OH-terminated α-cristobalite SiO2(101) with 4.9 single Si-OH groups per nm², band of the O-H stretch of hydrogen-bonded OH bonded to Si (one mode per cell) at the reacting site before the step O-Ru(C5H5)* + H2O → O-Ru(OH)* + CpH (earlier: RuCp2 binds at O-H and loses Cp as CpH), cell covering 1.6 square nanometres | rev-vdW-DF2 (remark: such values missed their lab check in r2SCAN+rVV10) | band position (harmonic approximation) 3371 cm⁻¹
8-formula-unit BaTiO3 perovskite supercell with 1 Cd substituted for Ba, stress-free, space group Amm2, pseudocubic axes a ≤ b ≤ c, single domain at 0 K and fixed strain | PBEsol (remark: the same calculation in r2SCAN+rVV10 missed its lab check; a very soft mode makes the permittivity uncertain along one axis; functionals disagree over twofold along one direction; functionals give different space groups; the cell is polar, so this may be a frozen ferroelectric's response) | smallest principal static dielectric constant εs,min 27.6 | second-largest principal static dielectric constant 64.6 | highest principal value of the static permittivity tensor 1900
clean CaO(100), reaction Ca* + 2 Hhfac(g) → Ca vacancy holding 2 H + Ca(hfac)2(g) at a top Ca atom (originally bonded to 5 O), simulation cell with a 1.37 nm² cross-section parallel to the surface | rev-vdW-DF2//r²SCAN+rVV10 (remark: r2SCAN+rVV10 missed its lab check on which materials etch) | overall reaction energy per removed atom -0.94 eV
rhombohedral Al2O3 [No. 167], (01-12) cleavage with H occupying interstitial sites on the fracture plane, corundum-type structure, 2.05 H per nm² or 1 per 2 primitive cells of the plane, neutral cell, cut between atomic planes 1.35 Å apart, with O outermost on both sides | r²SCAN (remark: not checked against measurements) | change in unrelaxed cleavage energy per H atom with respect to the pristine crystal -1.23 eV | σ_max of the rigid traction–separation curve 40.0 GPa | relative change in maximum cleavage stress compared with the pristine crystal -7.2 %
Cl_O-doped MgZnO2 (Pmc21) at 6.25% site fraction, 2.6×10²¹ Cl/cm³, ordered alloy, periodic array of neutral dopants, site beside 2 Mg and 2 Zn, at the undoped r2SCAN lattice, site symmetry m, no spin-orbit coupling | TASK on r²SCAN geometries (remark: not checked against measurements; another form is close in energy, and other methods may prefer it) | shift of the lowest VBM sublevel (doped − undoped) -0.490 eV | weight of the lowest split VBM level in the spectral function 11 % | change in energy with doping of the next-to-lowest level arising from valence band edge splitting -0.064 eV | spectral weight in the next-to-lowest level arising from valence band edge splitting 76 %
rutile GeO2 [P42/mnm], Sc on Ge's site, in its lowest form at each charge | DD-r²SCAN (remark: the supercell may bias an open shell's anisotropy; not checked against measurements) | lowest principal value of the force dipole tensor at defect charge q = 0 (positive when it dilates the crystal) 15.6 eV | middle principal value of the elastic dipole tensor Pij at q = 0 (positive = expands the crystal) 16.2 eV | largest principal value of the elastic dipole tensor in charge state 0 (positive for lattice expansion) 21.8 eV
glassy Hf2Si2O5N2, reaction Si-N + HCl → Si-Cl + H-N of one molecule with one Si-N bond, at one 1.75 Å bond picked for a low transition state, with the attacked Si bonded to 2 O and 2 N, and the leaving N to 3 Si at angles of 110° and 120° to the bond, in the product | r²SCAN+rVV10 (remark: a learned potential made the glass; other bonds change too; the attacked bond doesn't fully break) | separation between the Si under attack and the departing N 2.12 Å | Si(attacked)–Cl(molecule) distance 2.22 Å | internuclear distance r from the transferred H to the Cl of the attacking molecule 2.28 Å | distance between the leaving-group nitrogen and the transferring hydrogen 1.03 Å
4H-SiC, complex of vanadium at the silicon position and the silicon vacancy, hk configuration on Si sites, total magnetic moment 1 μ_B for q = -2 and 0 μ_B for q = -3 | DD-r²SCAN (remark: the spin is unsure; may be a broken-symmetry spin state) | mass-weighted structural difference ΔQ = (Σ mi ΔR_i²)^½ between charge states -2 and -3 1.02 amu^½ Å | maximum displacement of any atom between the q = -2 and q = -3 geometries 0.11 Å
a-InGaO (In:Ga = 2:1), In atom (bonded to 6 O; 3.99 Å from the defect) at an O vacancy (charge +2; the missing O was bonded to 4 In; nearest metals In at 2.3 Å, In at 2.3 Å, In at 2.5 Å, In at 2.7 Å and Ga at 3.8 Å) | r²SCAN (remark: not checked against measurements; a learned potential made the glass; without the cell's charged background, about 0.2 eV higher per unit of positive charge; with the core hole its sign may differ) | ΔEB(In 1s, initial state) with respect to the pristine-film In average 0.13 eV | In 1s binding energy shift in the initial-state approximation, relative to the same atom without the defect 0.61 eV
InAl3P4 [P-43m], Er on In's site, an ordered alloy, in the growth that favours it most, with chemical potentials relative to the elements of -2.9 eV for Er and 0 eV for In | r²SCAN with HSE06 band edges (remark: the guest's 4f shell is frozen; not checked against measurements) | formation energy E_f of the defect with charge 0 for a Fermi level at the top of the valence band 2.00 eV | midgap formation energy 2.00 eV
adsorbate-free Cu(100), N atom (bonded to 2 C and Si, and to Cu of the surface) of intact adsorbed SiMe3(NMe2), surface coverage 0.99 nm⁻² | RPBE ΔSCF on r²SCAN+rVV10 geometries (remark: not checked against measurements; the hole is probably overscreened in this small cell) | core-level N 1s binding-energy shift (relative to N bonded to 2 C and Si in gaseous SiMe3(NMe2), after adding the adsorbate-free surface's work function) -0.04 eV
reactant complex of the gas-phase ligand exchange Ru(dmpd)2 + AlCl3 → Ru(dmpd)Cl + Al(dmpd)Cl2, singlet; dmpd: 2,4-dimethylpentadienyl | r²SCAN-D4//ωB97X-D3(BJ) (remark: not checked against measurements) | relative enthalpy ΔH at 298 K (isolated reactants taken as zero) -80.4 kJ mol⁻¹
gas-phase dissociation Pd(OH)(dmap) → Pd(OH) + dmap, dmap: 1-dimethylamino-2-propoxo | PBE0-D3(BJ)//ωB97X-D3(BJ) (remark: not checked against measurements) | energy required to break the bond at T = 0 K 2.94 eV
amorphous In-Ga-Zn oxide (In:Ga:Zn = 2:3:1), Ga atom (bonded to 4 O; 3.13 Å from the defect) at an O vacancy holding one H (charge +1; as H on metal; the missing O was bonded to 1 In, 2 Ga and 1 Zn; nearest metals Ga at 1.8 Å, Zn at 2.2 Å, In at 2.4 Å, Ga at 3.1 Å and Zn at 3.5 Å) | r²SCAN (remark: not checked against measurements; a learned potential made the glass; includes a lasting rearrangement of the glass; without the cell's charged background, about 0.2 eV higher per unit of positive charge; with the core hole its sign may differ) | ΔEB(Ga 1s, initial state) with respect to the pristine-film Ga average 0.43 eV | Ga 1s binding energy shift in the initial-state approximation, relative to the same atom without the defect 0.37 eV
amorphous In-Ga-Zn-O (In:Ga:Zn = 2:1:3), In atom (bonded to 5 O; 2.55 Å from the defect) at interstitial H (charge +1; as a hydroxyl; nearest metals In at 2.5 Å, In at 2.6 Å, Ga at 2.6 Å, Zn at 2.7 Å and In at 2.7 Å) | HSE06 on r²SCAN geometries (remark: such values missed their lab check, which had only other elements; a learned potential made the glass) | ¹¹⁵In C_Q 264 MHz
monoclinic HfO2, Sc(Hf)–W(Hf) complex, charge -1, spin 1, about C1 symmetry, nucleus: Sc with 7 O at 2.07 to 2.35 Å, part of the defect, 3.25 Å from the atom with the most spin | HSE06 | spin density integrated over the atom's Voronoi cell 0.003 electrons | s contribution to the site's PAW-sphere spin magnetisation 0.001 electrons | integrated d spin density inside the atomic PAW sphere 0.002 electrons
glassy GeSe2, one Ne atom | r²SCAN on r²SCAN+rVV10 geometries (remark: not checked against measurements; a learned potential made the glass) | solution energy E_sol at the lowest-energy site (gas-phase reference, negative = bound, median over 5 simulation cells) -0.05 eV
aqueous cleavage of the Si-O bond of SiH2(SiH3)-OH (a cluster model of silicon) by water (helped by H3PO4), associative pathway, 3 additional explicit waters, etchant concentration 1 mol/L | ωB97M-V/SMD//B3LYP-D4 (remark: this method missed its lab check) | maximum Gibbs energy rise from the reactants or any minimum to a later transition state at 25 °C 62.5 kJ mol⁻¹ | log10 of the per-bond transition state theory rate in s⁻¹ at 25 °C in 1 M etchant 1.8 | log_10 of the per-bond second-order Eyring rate constant (M⁻¹ s⁻¹) at 25 °C in the dilute limit 1.8
dangling bond on a silicon atom with two nitrogen and one oxygen nearest neighbors, in the vicinity of the Si4O5N2/Si(001) interface, 1.9 Å into the amorphous Si4O5N2 from interface 1, total charge 0, reaction: Si-F + H2O → Si-OH + HF | HSE06 (remark: one path at one site in one model; not checked against measurements) | energy of the reaction's starting structure, taking the isolated uncharged passivated site plus H2O in vacuum as zero -0.28 eV | saddle-point energy measured from the neutral passivated site and a gas-phase H2O molecule at infinite separation 1.73 eV | energy of the final state with respect to the neutral passivated site alone and a free H2O molecule 0.01 eV
Th diffusion along the Σ5 (001) twist GB in fcc Ir | r²SCAN (remark: this method missed its lab check) | activation energy for diffusion along [310] (including any defect formation energy) 4.48 eV | activation energy for diffusion along [-130] (including any defect formation energy) 4.48 eV | activation energy difference relative to bulk diffusion, along the easiest direction 1.48 eV | difference between grain-boundary and bulk activation energies plus segregation energy (lowest-barrier direction) -2.16 eV
ZnSe, Sb(Se) center, [defect] = 1×10²⁰ cm⁻³, q = -1, ignoring scattering from mobile carriers | PBEsol (partly with r²SCAN force constants) + T-matrix and Boltzmann transport (remark: the same calculation in r2SCAN missed its lab check on dopants that give free carriers; the change in the bonds probably reaches beyond the atoms calculated) | phonon thermal conductivity at 300 K with the defect's mass mismatch but unchanged force constants 17.3 W/mK
Ge_2O≡Ge• dangling bond with added OH, near the Al2O3/Ge(001) interface, depth 0.2 Å in the Ge, lower (001) face against Al2O3, interface 2 | r²SCAN (remark: one site in one model; the site was built around H, so may be tight; a lower structure may be missing; the passivant also bonds to other atoms; not checked against measurements) | binding energy with respect to a gas-phase OH radical, positive when bound, with charge q = 0 before and after 3.45 eV | OH dissociation energy to the free OH radical, Fermi level at the valence-band edge of germanium 3.39 eV | Eb (>0 bound, free OH radical reference) at midgap EF of Ge 3.26 eV | OH-radical binding energy, positive if bound, Fermi level at the conduction-band bottom of Ge 3.13 eV
aqueous cleavage of the Si-O bond of Si(OH)3-OSO2OH (a cluster model of SiO2 in sulfuric acid) by HO2⁻ (keeping its O-O bond), associative pathway, 3 additional explicit waters, etchant concentration 1 mol/L | PBE0-D3(BJ)/SMD//B3LYP-D4 (remark: this method missed its lab check) | Gibbs free energy of the reactant complex relative to the separated reactants at 25 °C -131.6 kJ mol⁻¹ | G_rel of the 1st TS (forming Si–O bond, 25 °C, zero at separated reactants) -86.6 kJ mol⁻¹ | ΔG of the first intermediate (adduct) vs. separated reactants at 25 °C -90.8 kJ mol⁻¹ | ΔG‡ of TS2 (2 H transfers) measured from the separated reactants at 25 °C -89.6 kJ mol⁻¹ | relative Gibbs energy of the adduct INT2 (25 °C, separated reactants as zero) -91.5 kJ mol⁻¹ | free energy at 25 °C of the third activated complex (cleavage of the Si-O bond) with the separated reactants taken as zero -81.7 kJ mol⁻¹
cubic BP, H(P) center, defect charge +2, H in a relaxed off-site position, scattering by free carriers excluded, 1e20 defects per cm³ | HSE06 (partly with r²SCAN force constants) + T-matrix and Boltzmann transport (remark: the same calculation in r2SCAN missed its lab check on dopants that give free carriers; from a small supercell, whose images affect the defect strongly) | phonon thermal conductivity at 300 K with the defect's mass mismatch but unchanged force constants 359 W/mK | κ_lat at 300 K with the defect modeled as a pure force-constant perturbation 127 W/mK
additional C atom in a-Ru72B28, single cell, lowest-energy configuration, local environment Ru (2.01, 2.02, 2.04, 2.08, 2.09, 2.28 Å) | r²SCAN (remark: a learned potential made the glass) | Bader effective charge of C -0.75 e | approximate partial volume of C 5.3 Å^3 | maximum atomic displacement in the host (occurring for B) 0.66 Å
tetragonal NbAl3 [No. 139], Zn(Nb) center | r²SCAN (remark: not checked against measurements) | solution energy of Zn relative to bulk Zn and bulk Nb 3.25 eV
rutile SnO2, In(Sn)–In(Sn) complex, charge 0, spin 1, about Cs symmetry, nucleus: Sn with 6 O at 2.05 to 2.08 Å, 7.4 Å from the atom with the most spin, mean of 2 alike | HSE06 | spin density integrated over the atom's Voronoi cell 0.000 electrons | integrated d spin density inside the atomic PAW sphere 0.001 electrons
rearranged form of amorphous InGaZnO4 with OH, after adsorbing 6.9 HCl per nm², removal of one surface atom as ZnCl2(g), 1.16 nm² cell | HSE06//r²SCAN+rVV10 (remark: not checked against measurements; a rebuilt layer, which a real surface needn't reach; an upper bound; one patch of a glass that a learned potential made) | lowest removal energy found among the sites, with any ligands supplied by the surface 1.76 eV
monoclinic B4C [No. 8], Bi(C) center, site 2a, first shell 6 × B at 1.74 Å on average, μi = μi(elemental) | HSE06 (remark: not checked against measurements) | midgap formation energy 8.36 eV | equilibrium charge state for a mid-gap Fermi level 1 e | formation energy E_f of the defect with charge +1 for a Fermi level at the top of the valence band 6.46 eV | formation energy E_f of the defect with charge -1 for a Fermi level at the top of the valence band 12.17 eV
trigonal Ta2N [No. 164], random distribution of W on the Ta sublattice, 12.1 defects per 100 lattice sites, i.e. 18% of the Ta sublattice | PBEsol | RMS atomic displacement from lattice sites 0.04 Å | peak principal strain w.r.t. the perfect crystal of equal volume, any cell, error up to 2 percentage points 0.6 %
gas-phase dissociative ionization e⁻ + Si(iBu)Cl3 → SiCl3 + iBu⁺ (rearranged) + 2 e⁻ | CCSD(T)//ωB97X-D3(BJ) (remark: not checked against measurements) | 0 K thermochemical threshold energy 10.53 eV
O vacancy in amorphous In–Ga–O with a cation ratio In:Ga of 1:2, 180-atom model no. 4 | HISS + transition-state theory with r²SCAN prefactors (remark: a learned potential made the glass; not checked against measurements; corrected for the glass's own relaxation) | base-10 logarithm of the defect diffusivity in cm²/s at 100 °C, Fermi energy at the conduction band edge, with trapping at charge 0 -26.0